DFT results

Within SG4, Ti (#191) (+2.4% uniaxial deformation along [11̄00]) is found to have an average Fermi velocity of 2.099 10⁵ m/s, a strain energy E_s of 4.134 meV/atom and an applied uniaxial stress (σ > 0 for tension) of 3.864 GPa.
Ru₂RhCo (#10) was studied in DFT (LDA), where its average Fermi velocity equals 4.570 10⁵ m/s.
Within DFT (LDA), SrCaZnGa (#216) (remark: doubtful) is found to have an average Fermi velocity of 5.485 10⁵ m/s.
Within optB88-vdW, L12 Pt₃Ag is found to have an average Fermi velocity of 4.024 10⁵ m/s.
Within WC, Pt₃Al (#187) (remark: doubtful) is found to have an average Fermi velocity of 6.345 10⁵ m/s.
AgCu (#221) was studied in vdW-DF3-opt2 (remark: doubtful), where its average Fermi velocity equals 10.52 10⁵ m/s.
Ag₂In (#160) was studied in DFT (LDA) (remark: doubtful), where its average Fermi velocity equals 9.959 10⁵ m/s.
PtCd₃ (#123) (in the unit cell of PtAu₃) was studied in DFT (LDA) (remark: doubtful), where its average Fermi velocity equals 8.927 10⁵ m/s.